DFT results

| Formula | System | Functional | Remark | Quadrupole coupling C_Q of ¹⁷O [MHz] |
|---|---|---|---|---|
| melt-quenched amorphous InGaZnO4 (quench rate 270 K/ps) | O atom (bonded to 3 In and 1 Zn; 2.47 Å from the defect) at an O vacancy (charge +2; the missing O was bonded to 3 In and 1 Ga; nearest metals In at 2.2 Å, In at 2.3 Å, Ga at 2.3 Å, In at 2.7 Å and In at 3.4 Å) | LAK on r2SCAN geometries | such values missed their lab check; a learned potential made the glass; the structure isn't a minimum in HSE06 | 2.62 |